Computed values

Ge–O rupture in Ge(GeH$_3$)$_3$–OGeH$_3$ by HF in aqueous medium (cluster model, native GeOx) (3 further explicit waters, etchant at 1 mol/L, associative path) was studied in ωB97M-V/SMD//B3LYP-D4 (remark: this method missed its lab check), where its electronic energy of the pre-reaction complex with respect to the separated reactants equals -41.4 kJ/mol, its electronic energy of INT (adduct) relative to infinitely separated reactants equals -49.5 kJ/mol and its electronic energy of the exit-channel complex relative to the separated-reactant asymptote equals -52.4 kJ/mol.
the aqueous cleavage of the Ge-O bond of Ge(OH)3-OSiH3 (a cluster model of SiGe's oxide) by water (6 further explicit waters, in pure water, associative path) was studied in ωB97M-V/SMD//B3LYP-D4 (remark: this method missed its lab check), where its electronic energy of the pre-reaction complex with respect to the separated reactants equals -55.7 kJ/mol, its ΔE$_{elec}$ of TS1 (Ge-O formation) vs. separated reactants equals -46.3 kJ/mol, its E$_{el}$(INT1, adduct) − E$_{el}$(separated reactants) equals -53.5 kJ/mol, its electronic energy of TS2 (H transfer) relative to the separated reactants equals -31.8 kJ/mol, its electronic energy of the second intermediate (adduct) relative to the isolated reactants equals -31.8 kJ/mol and its ΔE$_{el}$ of the H-transfer transition state TS3 vs. separated reactants equals -24.4 kJ/mol.
Within ωB97M-V/SMD//B3LYP-D4, the breaking of the Si-O bond in a cluster model of SiO$_2$, Si(OH)$_3$-OSiH$_3$, on reaction with H$_3$PO$_4$ in the aqueous phase (3 further explicit waters, etchant at 1 mol/L, associative path) (remark: this method missed its lab check) is found to have an electronic energy of the pre-reaction complex with respect to the separated reactants of -53.8 kJ/mol.
attack by H$_2$O$_2$, with retention of its O–O bond, that ruptures the Sn–O bond of a Sn(OH)$_2$F-OSn(OH)$_3$ cluster representing SnO$_2$ in aqueous medium (3 further explicit waters, etchant at 1 mol/L, a path on which the metal first binds the new group) was studied in ωB97M-V/SMD//B3LYP-D4 (remark: this method missed its lab check; includes the metal's uptake of water; the metal may hold too few waters; forms with a further bridge, which can be much lower, were left out), where its electronic energy of the pre-reaction complex with respect to the separated reactants equals -174.4 kJ/mol, its ΔE$_{elec}$ of TS1 (Sn-O formation) vs. separated reactants equals -158.0 kJ/mol, its ΔE$_{elec}$ of Int1 (incoming non-aqua ligand coordinated to the metal, bond not yet cleaved) relative to infinitely separated reactants equals -177.6 kJ/mol, its electronic energy of TS2 (H transfer) relative to the separated reactants equals -146.2 kJ/mol, its E$_{el}$(INT2) − E$_{el}$(separated reactants) with the bond intact and a new non-H2O ligand on the metal equals -179.4 kJ/mol and its relative electronic energy of TS3 (Sn–O scission with H transfer, separated reactants = 0) equals -129.2 kJ/mol.
water-induced rupture of the Ge–Ge bond in the model germanium cluster GeH(OH)$_2$-GeH$_3$ with the aid of H$_3$PO$_4$ in aqueous medium (3 further explicit waters, etchant at 1 mol/L, direct path with no adduct) was studied in ωB97M-V/SMD//B3LYP-D4 (remark: this method missed its lab check), where its electronic energy of the pre-reaction complex with respect to the separated reactants equals -49.0 kJ/mol, its electronic energy of the first transition state relative to the separated reactants (Ge-O forms, Ge-Ge breaks and H transfer) equals 96.8 kJ/mol, its electronic energy ΔE of the intermediate (scissile bond broken, incoming group attached to the center) with respect to the free reactants equals 89.6 kJ/mol, its electronic energy ΔE of the second TS (transfer of 2 H) measured from the separated reactants equals 102.0 kJ/mol and its electronic energy of the exit-channel complex relative to the separated-reactant asymptote equals -37.9 kJ/mol.
the oxidation of the Si–Si bond in the silicon cluster model SiHF$_2$-SiH$_3$ by ClO⁻ in aqueous solution (3 further explicit waters, etchant at 1 mol/L, multistep oxidation) was studied in ωB97M-V/SMD//B3LYP-D4 (remark: this method missed its lab check), where its electronic energy of the pre-reaction complex with respect to the separated reactants equals -36.4 kJ/mol, its E$_{el}$(INT1, adduct) − E$_{el}$(separated reactants) equals -52.7 kJ/mol, its electronic energy of the second intermediate (adduct) relative to the isolated reactants equals -88.3 kJ/mol, its electronic energy of the third transition state relative to the separated reactants (Si-O forms, Si-Si breaks and O-Cl breaks) equals -61.3 kJ/mol and its electronic energy of the exit-channel complex relative to the separated-reactant asymptote equals -588.9 kJ/mol.
Within ωB97M-V/SMD//B3LYP-D4, Si–Si bond rupture in aqueous medium with OH⁻ as the etching species (silicon represented by the cluster SiH$_2$(SiH$_3$)–SiH$_3$) (4 further explicit waters, etchant at 1 mol/L, associative path) (remark: this method missed its lab check) is found to have an electronic energy of the pre-reaction complex with respect to the separated reactants of -22.6 kJ/mol, a ΔE$_{elec}$ of TS1 (Si-O formation) vs. separated reactants of -17.8 kJ/mol, an E$_{el}$(INT1, adduct) − E$_{el}$(separated reactants) of -25.2 kJ/mol, an electronic energy change from the separated reactants to the second transition state, in which the Si–Si bond is cleaved of -13.7 kJ/mol, an E$_{elec}$ rel. to isolated reactants (2nd intermediate, bond broken, new group on centre) of -26.5 kJ/mol and a ΔE$_{el}$ of the H-transfer transition state TS3 vs. separated reactants of -12.5 kJ/mol.
the aqueous cleavage of the Si-Si bond of SiF-Si across the dimer of a nine-atom cage cut from Si(100) and capped with H (a cluster model of silicon) by water (3 further explicit waters, in pure water, associative path) was studied in ωB97M-V/SMD//B3LYP-D4 (remark: this method missed its lab check), where its electronic energy of the pre-reaction complex with respect to the separated reactants equals -24.0 kJ/mol, its electronic energy of the first transition structure (Si–O formation accompanied by H transfer) measured from the reactants at infinite separation equals 25.7 kJ/mol, its E$_{el}$(INT1, adduct) − E$_{el}$(separated reactants) equals 9.6 kJ/mol, its electronic energy change from the separated reactants to the second transition state, in which the Si–Si bond is cleaved equals 17.6 kJ/mol, its E$_{elec}$ rel. to isolated reactants (2nd intermediate, bond broken, new group on centre) equals 13.6 kJ/mol and its ΔE$_{elec}$ of the third TS (2 H transfers) relative to the isolated reactants equals 30.7 kJ/mol.
the reaction of OH⁻ with Si(OH)$_3$-CF$_3$ in water that breaks the Si-C bond (cluster model of an as-made or post-plasma low-k film) (3 further explicit waters, etchant at 1 mol/L, associative path) was studied in ωB97M-V/SMD//B3LYP-D4 (remark: this method missed its lab check), where its electronic energy of the pre-reaction complex with respect to the separated reactants equals -112.8 kJ/mol, its electronic energy of the first transition structure (Si–O formation accompanied by H transfer) measured from the reactants at infinite separation equals -64.7 kJ/mol, its electronic energy of INT (adduct) relative to infinitely separated reactants equals -129.6 kJ/mol, its ΔE(TS2, Si–C cleavage + H transfer) vs. separated reactants equals -81.7 kJ/mol and its electronic energy of the exit-channel complex relative to the separated-reactant asymptote equals -202.5 kJ/mol.
the aqueous cleavage of the Si-O bond of Si-OH at a bridgehead of the cage Si(OSiH2O)3SiH (a cluster model of SiO2) by OH⁻ (3 further explicit waters, etchant at 1 mol/L, associative path) was studied in ωB97M-V/SMD//B3LYP-D4 (remark: this method missed its lab check), where its electronic energy of the pre-reaction complex with respect to the separated reactants equals -97.8 kJ/mol, its electronic energy of the first transition structure (Si–O formation accompanied by H transfer) measured from the reactants at infinite separation equals -32.0 kJ/mol, its electronic energy of INT (adduct) relative to infinitely separated reactants equals -89.1 kJ/mol, its second-step (Si–O bond scission) transition-state electronic energy relative to the reactants at infinite separation equals -25.9 kJ/mol and its electronic energy of the exit-channel complex relative to the separated-reactant asymptote equals -98.2 kJ/mol.
the oxidation of the Si-Si bond in the silicon cluster model Si(SiH$_3$)F$_2$-SiH$_3$ by H$_2$O$_2$ in aqueous solution (6 further explicit waters, etchant at 1 mol/L, multistep oxidation) was studied in ωB97M-V/SMD//B3LYP-D4 (remark: this method missed its lab check), where its electronic energy of the pre-reaction complex with respect to the separated reactants equals -31.9 kJ/mol, its electronic energy of the first transition structure (Si–O formation accompanied by H transfer) measured from the reactants at infinite separation equals -24.8 kJ/mol, its electronic energy of INT (adduct) relative to infinitely separated reactants equals -30.2 kJ/mol, its electronic energy of the second transition state relative to the separated reactants (Si-O forms, Si-Si breaks, O-O breaks and 2 H transfers) equals 6.8 kJ/mol and its electronic energy of the exit-channel complex relative to the separated-reactant asymptote equals -583.4 kJ/mol.
the oxidation of Si(OH)$_2$F-CH$_2$SiH$_3$ at its Si-C bond by HO$_2$⁻ ion in water (cluster model of SiC or SiCO) (3 further explicit waters, etchant at 1 mol/L, multistep oxidation) was studied in ωB97M-V/SMD//B3LYP-D4 (remark: this method missed its lab check), where its electronic energy of the pre-reaction complex with respect to the separated reactants equals -83.1 kJ/mol, its ΔE$_{elec}$ of TS1 (Si-O formation) vs. separated reactants equals -57.0 kJ/mol, its electronic energy of INT (adduct) relative to infinitely separated reactants equals -84.5 kJ/mol and its electronic energy of the exit-channel complex relative to the separated-reactant asymptote equals -394.6 kJ/mol.